DFT results

Q: What does r2SCAN ΔSCF on r2SCAN+rVV10 geometries give for a surface Ru atom (bonded to 9 Ru, and to Cl and Mo of the adsorbate; 0.1 Å above the adsorbate-free surface's top heavy atom; one of 2 alike) beside intact adsorbed MoCl5 on bare Ru(0001) (coverage 0.99 per nm²) (remark: its lab check passed, but had no case like this)?
A: The Ru 3d5/2 core-electron binding energy (CEBE) from EF on a scale anchored to one measured line is 279.77 eV, the ΔEB(Ru 3d5/2) relative to the substrate line is -0.22 eV, the ΔBE_initial(Ru 3d5/2) vs. substrate peak is -0.18 eV and the Ru 3d5/2 XPS shift due to final-state effects, measured from the substrate's own peak is -0.04 eV.